{"formula": "α-cobalt", "sg": "P63/mmc", "case": "double counting: fixed, kelvin: 600", "experiment": "Co (P63/mmc): band gap = 0 eV (a metal, no gap)", "xc": "r2SCAN+DMFT at 600 K with a fixed double counting, paramagnetic", "DMFT bandgap Eg in the PM phase [eV]": 0.0}
{"formula": "TbVO3", "sg": "Pnma", "case": "double counting: following, kelvin: 600", "xc": "PBEsol+DMFT at 600 K, paramagnetic", "remark": "4f levels left out; 4f moments left out", "DMFT bandgap Eg in the PM phase [eV]": 0.9, "largest long-lived local moment of the paramagnet along a single axis from dynamical mean-field theory [Bohr magnetons]": 1.92, "maximum root-mean-square z component of the instantaneous local moment in DMFT [Bohr magnetons]": 2.14}
{"formula": "MnFe6Co", "sg": "R-3m", "case": "double counting: fixed, kelvin: 600", "xc": "r2SCAN+DMFT at 600 K with a fixed double counting, paramagnetic", "DMFT bandgap Eg in the PM phase [eV]": 0.0, "maximum root-mean-square z component of the instantaneous local moment in DMFT [Bohr magnetons]": 2.97}
{"formula": "Ba2CaOsO6", "sg": "Fm-3m", "case": "u: 7.5, double counting: following, kelvin: 600", "xc": "r2SCAN+DMFT at 600 K with U = 7.5 eV, paramagnetic", "DMFT bandgap Eg in the PM phase [eV]": 0.0, "largest long-lived local moment of the paramagnet along a single axis from dynamical mean-field theory [Bohr magnetons]": 1.47, "maximum root-mean-square z component of the instantaneous local moment in DMFT [Bohr magnetons]": 2.08}
{"formula": "VS3", "sg": "P21/m", "case": "double counting: following, kelvin: 600", "xc": "r2SCAN+DMFT at 600 K, paramagnetic", "DMFT bandgap Eg in the PM phase [eV]": 0.0, "largest long-lived local moment of the paramagnet along a single axis from dynamical mean-field theory [Bohr magnetons]": 0.96, "maximum root-mean-square z component of the instantaneous local moment in DMFT [Bohr magnetons]": 1.86}
{"formula": "Mo2O4(PO4)", "sg": "P212121", "case": "double counting: following, kelvin: 600", "xc": "r2SCAN+DMFT at 600 K, paramagnetic", "DMFT bandgap Eg in the PM phase [eV]": 0.0, "DMFT quasiparticle mass enhancement m*/mb": 1.20}
{"formula": "Fe4Co", "sg": "I4/mmm", "case": "double counting: fixed, kelvin: 600", "xc": "r2SCAN+DMFT at 600 K with a fixed double counting, paramagnetic", "DMFT bandgap Eg in the PM phase [eV]": 0.0, "largest long-lived local moment of the paramagnet along a single axis from dynamical mean-field theory [Bohr magnetons]": 2.09, "maximum root-mean-square z component of the instantaneous local moment in DMFT [Bohr magnetons]": 2.49}
{"formula": "CaCoO3", "sg": "Cmcm", "case": "u: 10.0, double counting: following, kelvin: 600", "xc": "r2SCAN+DMFT at 600 K with U = 10 eV, paramagnetic", "DMFT bandgap Eg in the PM phase [eV]": 0.0}